Simulation summary

Calculations on NbMn2AlC2 (P6_3/mmc, #194) with DFT (PBEsol) yield a total magnetic moment per atom of 0.0 Bohr magnetons per atom.
With r²SCAN+U, we obtain for GaTi3O6 (Cmmm, #65) a formation energy per atom of -2.9 eV per atom.
With r2SCAN meta-GGA, we obtain for Sc3Co3InGe2 (P-62m) a bulk elastic modulus of 104 GPa.
Calculations on ReN2 (P-6m2) with r2SCAN meta-GGA yield a formation energy per atom of 0.3 eV per atom.
Calculations on Fe13Si2(-1 1 1) surface (P-1, #2) with r2SCAN meta-GGA yield an electron work function of 4.2 eV.
Calculations on In6IrO12 (R-3, #148) with HSE06 hybrid DFT yield a theoretical band gap of 1.9 eV.
With r²SCAN+rVV10, we obtain for NaHgBi(2 0 1) surface (Pnma, #62) a surface formation energy of 0.4 J/m².
Calculations on CoFe2In3GaO10 (R3m, #160) with r²SCAN+U yield an E(lowest collinear) − E(spin spiral) of 8.7 meV per magnetic atom, a spin rotation per unit length along the spiral propagation direction of 359 ° per nm, a spin-spiral wavelength λ of 10 Å and a canting angle from collinear alignment of the spin spiral's closest spins that rotate relative to each other of 60 deg.
Calculations on Sc2O2(SeO3) (P-1, #2) (without spin polarization) with r²SCAN+rVV10 yield a volume per atom of 14 Å^3/atom.
With r²SCAN+rVV10, we obtain for AlTiSe3 (P2_1/m, #11) a density of 4.52 g/cm^3.
With r2SCAN meta-GGA, we obtain for RbSrSnNbO6 (F-43m, #216) a theoretical band gap of 3.9 eV.
Calculations on Hf2Ti3Co2Pd13 (P4/mmm, #123) with r2SCAN meta-GGA yield a volume per atom of 15 Å^3/atom.
Calculations on Sn2Ge (R-3m, #166) with r2SCAN meta-GGA yield a formation energy per atom of 0.2 eV per atom.
Calculations on Zr(CO3)2 (Amm2, #38) with r²SCAN+rVV10 yield a density of 2.87 g/cm^3 and a cohesive energy per atom of 6.39 eV per atom.
With HSE06 hybrid DFT, we obtain for MgO (Fm-3m) a theoretical band gap of 6.5 eV. As measured, it has a band gap of 7.8 eV (direct).
Calculations on Fe8NiRh7 (Pm-3m, #221) with r2SCAN meta-GGA yield a volume per atom of 13 Å^3/atom.